First-principles data

La2B4O8BrCl (space group P1) / r2SCAN meta-GGA (remark: doubtful) / hole mass (harmonic mean over directions): 2.025 m_e